First-principles data

HSE06 gives B substituting for C (next to 3 Hf and 3 Zr) in Hf3Zr2C2N3 (Cm) (1 in 6) (remark: doubtful: it includes the strain energy of another functional's geometry) a substitutional energy of 1.0 eV.
LDA predicts that Heusler NbRu2Al has a density of electronic states g(E) within roughly 0.4 eV on either side of the Fermi level of 0.135 states/eV per atom.
MACE-MPA-0 (machine-learned potential) gives La2AgSi3 (No. 187) a bulk modulus B of 75 GPa.
HISS predicts that a (110) slab of ZrNH (No. 216) (7.0 Å film) has a calculated min. direct gap of 3.033 eV.
LDA gives the (010) surface of PbSn5Te6 (C2/m) (20.1 Å film) a VBM depth below vacuum of 4.6 eV.
r²SCAN gives Ag5In3 (No. 65) a lattice parameter a of 8.291 Å, a cell length b of 8.578 Å and a c of 4.332 Å.
MACE-MPA-0 (machine-learned potential) predicts that the Ga_Zn defect (site 2 of 2) in HgZnTe2 (No. 3) (1 in 6) has a substitutional energy of 0.6 eV.
PBEsol+DMFT gives MnFe2Ni4Ga (No. 38) a long-time d-shell moment in the paramagnet (maximum over sites) of 3.217 μB and a largest unscreened (instantaneous) d-shell local moment of 3.463 μB.
r²SCAN gives the B_i^× defect in Pd2In (No. 12) (36-atom cell) a density of electronic states g(E) within roughly 0.4 eV on either side of the Fermi level of 0.325 states/eV per atom.
r2SCAN+rVV10 gives the Al_i^× defect in LaMn2Al2C (No. 123) (24-atom cell, from the pure elements) (remark: doubtful) a formation enthalpy of 1.5 eV.
r2SCAN+SOC predicts that the (110) surface of La4Sc (I4/mmm) (7.7 Å film) has a specific surface energy of 0.8 J/m^2.
r2SCAN+SOC gives the S_P defect in In4NP2As (No. 25) (1 in 8) a density of electronic states g(E) within roughly 0.4 eV on either side of the Fermi level of 0.102 states/eV per atom.
HSEsol gives a (010) slab of Ga2Al3N5 (No. 12) (8.2 Å film) an electron affinity of 2.2 eV.
r²SCAN gives the Sc_Ni defect in trirutile NiTa2O6 (1 in 4) a substitutional energy of -5.3 eV.
r²SCAN gives Rb2P2MnS6 (No. 14) a largest atomic spin magnetic moment of 4.506 μB.
r2SCAN+D3(BJ)-ATM predicts that the C_N defect (next to 6 V) in NbVN2 (No. 187) (1 in 24) has a density of electronic states g(E) within roughly 0.4 eV on either side of the Fermi level of 0.334 states/eV per atom.